Calculated properties

Formula, Case, Functional, Remark, Result
clean Si(111)-2×2 adatom surface, "reaction SiH3CH3(g) → SiH2CH3* + H* (dissociative adsorption; SiH2CH3 goes to the Si rest atom and H to the Si adatom) at an adatom and the nearest rest atom (bare Si and bare Si), 1.54 nm² cell", rev-vdW-DF2//r2SCAN+rVV10, not checked against measurements, adsorption energy before reaction (negative if bound) -0.34 eV; reaction energy relative to the separated reactants -1.77 eV
fluorine-covered α-cristobalite SiO2(101) at 4.9 F atoms/nm², "etch step (*O)3SiF + HCl(g) → (*O)2SiClF + *OH (HCl breaking the Si-O back bond), 1.63 nm² cell", rev-vdW-DF2//r2SCAN+rVV10, not checked against measurements, reactant adsorption energy (negative if bound) -0.18 eV; reaction energy from separated reactants to product 0.81 eV; reaction energy ΔE at the best site identified (product minus isolated reactants) 0.15 eV
clean Si0.5Ge0.5(001)-2×1, "reaction SiH3CH3(g) → SiH2CH3* + H* (dissociative adsorption) at the two atoms of one dimer (bare Si and bare Si), 2.46 nm² cell", r2SCAN+rVV10, not checked against measurements; one random arrangement of the alloy, adsorption energy before reaction (negative if bound) -0.51 eV; reaction energy relative to the separated reactants -2.27 eV